Simulation summary

| Crystal | System | Method | Remark | Result |
|---|---|---|---|---|
| Si(100)-(2×1) with one Si–NH2 and one Si–H per dimer and all Si–NH2 sites along the same edge of the row | bis(ethylcyclopentadienyl)ruthenium adsorbed on a full inhibitor layer of butanethiol (bound by BuSH + NH2* → C4H9S* + NH3; 3.4 per nm²), less one molecule per cell,, 1.18 nm² surface unit cell, gas-phase pressure of 10 Pa | transition-state theory on HSE06-D3(BJ)//r²SCAN+rVV10 | not checked against measurements; crowded by its periodic images; with estimated vibrations | log10(θ) at adsorption-desorption equilibrium for the intact molecule, 250 °C, reactions ignored -3.9 |
| clean Ru(0001) surface | reaction C8H20NSi* + H2O → SiMe2(nBu)(NMe2) + OH* at a full inhibitor layer of butyl(dimethylamino)dimethylsilane (bound by SiMe2(nBu)(NMe2) → SiC8H20N* + ½ H2; 1.9 per nm²), 1.57 nm² surface unit cell, gas-phase pressure of 10 Pa | transition-state theory on rev-vdW-DF2//r²SCAN+rVV10 | r2SCAN+rVV10 missed its lab check on layers' densities and losses | Arrhenius activation energy for reaction from the adsorbed state (250 °C) 0.79 eV; log10 of the rate constant from the adsorbed state in s⁻¹ at 250 °C 5.2; decadic logarithm of the reverse reaction rate constant, k in s⁻¹, at 250 °C 6.3; Arrhenius activation energy for desorption of the gaseous product at 250 °C 0.87 eV; base-10 logarithm of the product desorption rate constant in s⁻¹ at 250 °C 10.9; log10 of the reaction probability at 250 °C -8.7 |
| clean Cu(111) surface | reaction Ru(EtCp)2 → C14H17Ru* + H* (by C-H scission; Ru(EtCp)2 = bis(ethylcyclopentadienyl)ruthenium) at a full inhibitor layer of 1,2-ethanedithiol (bound by ethanedithiol → C2H5S2* + ½ H2; 6.1 per nm²), 1.48 nm² surface unit cell, gas-phase pressure of 10 Pa | transition-state theory on rev-vdW-DF2//r²SCAN+rVV10 | not checked against measurements; a surface atom is drawn up, over an unknown barrier; from a constrained structure, not a true saddle; the final products' energy is unknown; with estimated vibrations | log10 of the site-normalized net reaction rate in s⁻¹ at 150 °C, with competing channels neglected -24.9; log10 of the site-normalized net reaction rate in s⁻¹ at 250 °C, with competing channels neglected -20.3; log10 of the site-normalized net reaction rate in s⁻¹ at 350 °C, with competing channels neglected -17.1 |
| amorphous MoO3 with 4.1 OH per nm² (a model of molybdenum's native oxide) | reaction C6H11* + H2 → C6H12 + H* at a full inhibitor layer of 3-hexyne (bound by hexyne + H* → C6H11*; 2.7 per nm²), 1.46 nm² cell, gas at 10 Pa | transition-state theory on r²SCAN+rVV10 | this method missed its lab check on layers' densities and losses; one patch of a glass that a learned potential made | Arrhenius activation energy for reaction from the adsorbed state (250 °C) 1.75 eV; log10 of the frequency factor for reaction of the adsorbed molecule in s⁻¹ at 250 °C 12.3; log10 of the rate constant from the adsorbed state in s⁻¹ at 250 °C -4.6; log10 of the reaction probability at 250 °C -18.0 |
| amorphous Si3N4 with 4.3 NH2 and 4.3 NH per nm² | reaction N-H* + Ir(acac)3 → N-Ir(acac)2* + Hacac (Ir(acac)3 = tris(acetylacetonato)iridium), 2.33 nm² cell, gas at 10 Pa | transition-state theory on rev-vdW-DF2//r²SCAN+rVV10 | not checked against measurements; its edge-sharing tetrahedra may be unusually reactive; one patch of a glass that a learned potential made; the slab has a lower form | Arrhenius activation energy for desorption of the gaseous product at 250 °C 1.05 eV; base-10 logarithm of the product desorption rate constant in s⁻¹ at 250 °C 9.9 |
| H/Co(0001) (θ = 1 ML, fcc hollows) | reaction Ru(EtCp)2 → C14H17Ru* + H* (by C-H scission; Ru(EtCp)2 = bis(ethylcyclopentadienyl)ruthenium), supercell area of 0.84 nm² | RPBE//r²SCAN+rVV10 | not checked against measurements | reaction energy with the products still adsorbed, referenced to the separated reactants 2.71 eV |
| a-SiO2 with an OH site density of 4.1 sites/nm² | RuO4 adsorbed on a full inhibitor layer of (dimethylamino)dimethyl(octyl)silane (bound by SiMe2(nOct)(NMe2) + H* → SiC10H23* + C2H7N; 2.8 per nm²), supercell area of 1.45 nm² | transition-state theory on optB88-vdW//r²SCAN+rVV10 | not checked against measurements; one patch of a glass that a learned potential made; the slab has a lower form; with estimated vibrations | Arrhenius Ea for molecular desorption at 250 °C 0.57 eV; log10 of the rate coefficient for molecular desorption in s⁻¹ at 150 °C 8.6; log10 of the rate coefficient for molecular desorption in s⁻¹ at 250 °C 9.9; log10 of the rate coefficient for molecular desorption in s⁻¹ at 350 °C 10.8 |
| clean Mo(110) surface | reaction Mo(CO)6 → Mo(CO)5* + CO* at a full inhibitor layer of diethyl sulfide (bound by Et2S → C2H5S* + C2H5*; 2.6 per nm²), supercell area of 1.54 nm² | optB88-vdW//r²SCAN+rVV10 | not checked against measurements; other bonds change too; the inhibitors move aside, over an unknown barrier; the top may be a constrained point on the way into the layer | apparent barrier (transition state vs. separated reactants) 0.85 eV; change in transition-state energy due to the inhibitor (inhibited − uninhibited, most favorable site on each) 5.17 eV |
| clean TiN(100) | reaction MoO2Cl2 → MoO2Cl* + Cl* at a full inhibitor layer of 1,2-ethanedithiol (bound by ethanedithiol → C2H5S2* + ½ H2; 3.4 per nm²), less one molecule per cell,, 1.78 nm² surface unit cell, gas-phase pressure of 10 Pa | transition-state theory on rev-vdW-DF2//r²SCAN+rVV10 | not checked against measurements; an unconfirmed saddle; other bonds change too; the reference layer relaxed to a lower form; with estimated vibrations | decadic logarithm of the reverse reaction rate constant, k in s⁻¹, at 400 °C 3.0 |
| Co native oxide surface model: wurtzite CoO(0001), 5.7 OH/nm², all bridging | reaction O-H* + HfCp(NMe2)3 → O-Hf(NMe2)3* + CpH (HfCp(NMe2)3 = (cyclopentadienyl)tris(dimethylamido)hafnium), supercell area of 1.40 nm² | rev-vdW-DF2//r²SCAN+rVV10 | not checked against measurements; this method nearly closes the oxide's gap | reaction energy with the products still adsorbed, referenced to the separated reactants -1.70 eV; E(separated products) − E(separated reactants) -1.31 eV; energy cost of desorbing the volatile by-product 0.39 eV |
| bare W(110) | reaction HfCp2Cl2 → C10H9Cl2Hf* + H* (by C-H scission; HfCp2Cl2 = dichlorobis(cyclopentadienyl)hafnium) at a full inhibitor layer of aniline (bound by aniline → C6H6N* + ½ H2; 2.7 per nm²), 1.48 nm² cell, gas at 10 Pa | transition-state theory on r²SCAN+rVV10 | not checked against measurements; assumes that the H is carried off; with estimated vibrations | log10 of the site-normalized net reaction rate in s⁻¹ at 150 °C, with competing channels neglected -9.2; log10 of the site-normalized net reaction rate in s⁻¹ at 250 °C, with competing channels neglected -7.8; log10 of the site-normalized net reaction rate in s⁻¹ at 350 °C, with competing channels neglected -6.8 |
| hydroxylated m-ZrO2(-111) surface (4.5 bridging OH/nm²) | reaction C2H5O* + H2 → EtOH + H* at a full inhibitor layer of ethanol (bound by EtOH + OH* → C2H5O* + H2O; 4.5 per nm²), 1.33 nm² surface unit cell, gas-phase pressure of 10 Pa | transition-state theory on HSE06-D3(BJ)//r²SCAN+rVV10 | r2SCAN+rVV10 missed its lab check on layers' densities and losses | log10 of the site-normalized net reaction rate in s⁻¹ at 150 °C, with competing channels neglected -15.9; log10 of the site-normalized net reaction rate in s⁻¹ at 250 °C, with competing channels neglected -11.5; log10 of the site-normalized net reaction rate in s⁻¹ at 350 °C, with competing channels neglected -8.6; log10 of the site-normalized net reaction rate in s⁻¹ at 450 °C, with competing channels neglected -6.6 |